Crystal & Case & Theory & Remark & Adsorption energy for molecular (undissociated) adsorption, negative if favourable [eV] \\
\hline
amorphous SiO$_2$ dried to 1.4 free OH per nm², with strained Si atoms exposed & HfCl4 adsorbed, 1.45 nm² cell & HSE06-D3(BJ)//r2SCAN+rVV10 & not checked against measurements; one patch of a glass that a learned potential made; the slab has a lower form & -1.35 \\
amorphous Al$_2$O$_3$ surface bearing 7.2 OH groups per nm² & MoO2Cl2 adsorbed on a full inhibitor layer of CF3C2H4SH (bound by CF3C2H4SH + OH* → C3H4SF3* + H2O; 2.7 per nm²), less one molecule per cell,, 1.11 nm² cell & optB88-vdW//r2SCAN+rVV10 & not checked against measurements; one patch of a glass that a learned potential made; the slab has a lower form & -1.40 \\
a-Si$_3$N$_4$ surface bearing 4.3 NH$_2$ groups and 4.3 NH groups per nm² & MoO2Br2 adsorbed, 1.16 nm² cell & r2SCAN+rVV10 & not checked against measurements; one patch of a glass that a learned potential made; the slab has a lower form & -1.52 \\
TiN (100), bare & butanethiol adsorbed, 1.16 nm² cell & r2SCAN+rVV10 & not checked against measurements & -1.06 \\
bare W(110) & Mo(CO)6 adsorbed on a full inhibitor layer of hexanethiol (bound by HexSH → C6H13S* + ½ H2; 6.1 per nm²), less one molecule per cell,, 1.48 nm² cell & r2SCAN+rVV10 & not checked against measurements; the reference layer relaxed to a lower form & -0.49 \\
bare Cu(110) & tetrakis(dimethylamido)hafnium adsorbed on a full inhibitor layer of butanethiol (bound by BuSH → C4H9S* + ½ H2; 5.6 per nm²), 1.08 nm² cell & r2SCAN+rVV10 & not checked against measurements & -0.54 \\
bare molybdenum(110) & MoO2Cl2 adsorbed on a full inhibitor layer of butanoic acid (bound by nPrCOOH → C4H7O* + O* + ½ H2; 3.9 per nm²), 1.54 nm² cell & r2SCAN+rVV10 & not checked against measurements; it binds more strongly between the inhibitors; the inhibitors move aside, over an unknown barrier & -1.42 \\
bare ruthenium(0001) & tetrakis(ethylmethylamido)hafnium adsorbed on a full inhibitor layer of bis(dimethylamino)dimethylsilane (bound by SiMe2(NMe2)2 → SiC6H17N2* + ½ H2; 1.9 per nm²), 1.57 nm² cell & rev-vdW-DF2//r2SCAN+rVV10 & not checked against measurements & -0.68 \\
hydroxylated monoclinic ZrO2(-111), with 4.5 bridging OH per nm² & (dimethylamino)trimethylsilane adsorbed, 1.33 nm² cell & HSE06-D3(BJ)//r2SCAN+rVV10 & not checked against measurements; includes a rearrangement of the surface & -1.32 \\
amorphous HfO$_2$ surface bearing 6.7 OH groups per nm² & (cyclopentadienyl)tris(dimethylamido)hafnium adsorbed on a full inhibitor layer of CF3COOH (bound by CF3COOH + OH* → C2O2F3* + H2O; 4.2 per nm²), 1.19 nm² cell & r2SCAN+rVV10 & not checked against measurements; one patch of a glass that a learned potential made & -0.76 \\